According to PBE, orthorhombic TiNbSi4 in Amm2, #38 has an a-axis length of 3.594 Å, a unit-cell edge length b of 3.552 Å, a c of 13.79 Å, a ρ of 4.774 g/cm³, a mean distance to the closest neighbouring atom of 2.518 Å and a minimum interatomic distance of 2.419 Å.
At the PBEsol level, orthorhombic Ga4PSb3 in Amm2, #38 shows an a-axis length of 4.203 Å, a unit-cell edge length b of 8.413 Å, a c of 11.90 Å, a ρ of 5.328 g/cm³, a mean distance to the closest neighbouring atom of 2.507 Å and a mean interatomic distance between gallium and its 4 nearest neighbouring atoms of 2.578 Å.
According to PBE, NiCuAl3 in P3m1 has an a-axis length of 4.104 Å, a c of 4.932 Å, a ρ of 4.690 g/cm³, a mean distance to the closest neighbouring atom of 2.446 Å and a minimum interatomic distance of 2.429 Å.
At the PBE+D3(BJ) level, tetragonal stannous oxide (biaxially strained by -0.75% in the (001) plane) shows an a-axis length of 3.808 Å and a c of 4.780 Å. Experiment gives unstrained SnO (tetragonal, P4/nmm) a = 3.8, c = 4.84 Å.
According to PBEsol, Hf3NbN4 in C2/m has an a-axis length of 5.473 Å, a unit-cell edge length b of 3.159 Å, a c of 10.44 Å, a ρ of 12.79 g/cm³, a mean distance to the closest neighbouring atom of 2.223 Å and a mean interatomic distance between niobium and its 6 nearest neighbouring atoms of 2.231 Å.
At the PBE level, tetragonal Li5VP2O9 in I4/mcm, #140 shows an a-axis length of 9.307 Å and a c of 7.887 Å.
At the r²SCAN level, Cd substituting for Ga (site 5 of 5) in Ga5AlN6 in P3m1 (1 in 20) shows an a-axis length of 3.180 Å, a c of 15.59 Å, an average distance from the impurity site to the 4 nearest atoms of 2.148 Å and a relative change in volume per atom of 1.458 %.
At the PBEsol level, LiMnAs in P4/nmm (remark: not the ground state) shows an a-axis length of 3.830 Å, a c of 6.171 Å, a ρ of 5.019 g/cm³, a mean distance to the closest neighbouring atom of 2.432 Å and a minimum interatomic distance of 2.374 Å. In the lab, LiMnAs (LiMnP type, P4/nmm) shows a density of 4.02 g/cm³ (measured density).
At the PBE level, monoclinic AlGa5As6 in Cm, #8 shows an a-axis length of 7.057 Å, a unit-cell edge length b of 12.22 Å and a c of 7.057 Å.
At the PBE level, a Pt atom occupying a Cu lattice site in orthorhombic AgCu2Al in Cmmm, #65 (1-in-16 replacement) shows an a-axis length of 5.569 Å, a unit-cell edge length b of 7.135 Å, a c of 2.882 Å, an average distance from the impurity site to the 12 nearest atoms of 2.756 Å and a relative change in volume per atom of 0.838 %.
According to PBE+D3(BJ), Ge substituting for Ga (next to 1 Ga and 3 Te) in Ga2TeSe in P63mc (1 in 16) has an a-axis length of 3.943 Å, a c of 16.25 Å, an average distance from the impurity site to the 4 nearest atoms of 2.629 Å and a relative change in volume per atom of -0.662 %.
According to PBEsol, a 2D slab of indium monosulfide (InS) has an a-axis length of 3.833 Å, a mean distance to the closest neighbouring atom of 2.514 Å, an out-of-plane distance between the outermost atoms of 5.156 Å and a mean interatomic distance between sulfur and its 3 nearest neighbouring atoms of 2.514 Å.